Simulation summary

Within HSE12s, the (010) monoclinic NpLi₂Na₂O₅ surface (Cm) (9.0 Å thin film) is found to have a total magnetic moment per atom of 0.10 μ_B/atom.

the (100) paramontroseite vanadium dioxide surface (Pnma) (9.3 Å thin film) was studied in HSE06, where its total magnetic moment per atom equals 0.33 μ_B/atom.

A (110) slab of RuV (roughly 13 Å in thickness, outermost Ru sites occupied by Cu) was studied in PBEsol, where its total magnetic moment per atom equals 0.24 μ_B/atom.

the (110) tetragonal Al₃Pd₂Co surface (P4/mmm) (6.2 Å thin film) was studied in r2SCAN, where its total magnetic moment per atom equals 0.15 μ_B/atom.

The (100) surface of D022 VAl3 (I4/mmm) (7.5 Å film) was studied in r2SCAN, where its total magnetic moment per atom equals 0.20 μ_B/atom.

the (100) orthorhombic bismuth ferrite surface (5.5 Å thin film) was studied in r2SCAN (remark: not the ground state), where its total magnetic moment per atom equals 1.00 μ_B/atom.

Within WC, the (110) tetragonal Al₄Mn surface (I4/m) (13.2 Å thin film) is found to have a total magnetic moment per atom of 0.38 μ_B/atom.

Within r2SCAN, a (010) slab of IrTiHf₂O₈ (film thickness ca. 10 Å, Miller indices {110} referred to the underlying tetragonal lattice) is found to have a total magnetic moment per atom of 0.08 μ_B/atom.

Within r2SCAN, the (10-10) hexagonal Fe₃V₂Si surface (P6₃/mmc) (12.0 Å thin film) (remark: doubtful) is found to have a total magnetic moment per atom of 0.87 μ_B/atom.

the (010) monoclinic Cu₃Co surface (C2/m) (4.9 Å thin film) was studied in r2SCAN, where its total magnetic moment per atom equals 0.49 μ_B/atom.

triclinic Pd₄Ni₄PtFeMn₂ (P1) was studied in r2SCAN, where its total magnetic moment per atom equals 1.30 μ_B/atom.

the (101) tetragonal Fe₅Si surface (P4/mmm) (10.6 Å thin film) was studied in PBEsol, where its total magnetic moment per atom equals 1.77 μ_B/atom.

Within HSE06, MnPd3Al4 (P4/mmm) is found to have a total magnetic moment per atom of 0.42 μ_B/atom.

Within HSE06, the (101) tetragonal Co₄Ir surface (I4/mmm) (7.6 Å thin film) is found to have a total magnetic moment per atom of 1.84 μ_B/atom.

Within PBEsol, rhombohedral CuPt₂Co (R3m) is found to have a total magnetic moment per atom of 0.57 μ_B/atom.

Within r2SCAN-L, HfMnIrRh (F-43m) is found to have a total magnetic moment per atom of 1.22 μ_B/atom.